According to MACE-MPA-0 (machine-learned potential), Ga2PC2 (I4/mmm) (remark: doubtful: it relaxed to a cell whose proportions differ from the given one's by over 8%) has a cell volume per atom of 12.3 A^3/atom.